First-principles data

We ran r2SCAN on BaCu8P4 (001) (I4/m) (top layer BaCu8P4, then BaCu8P4) and found that its E_surf is 0.96 J/m².
We ran r2SCAN on the Si–Sn antisite pair in Zn2SnSiP4 (I-4) (charge: 0) and found that its energy required to interchange two atoms on nearby lattice sites is 0.18 eV.